Calculated properties

When a silver-for-silicon substitution in low quartz (silica) (charge 0, spin 1/2, about C2 symmetry, nucleus: O with 2 Si at 1.61 Å, 2.57 Å from the atom with the most spin, mean of 2 alike) is calculated with HSE (remark: HSE06, which gave the structure, may spread the hole too far), the spin-up minus spin-down p occupation in the atom's PAW sphere is 0.017 electrons.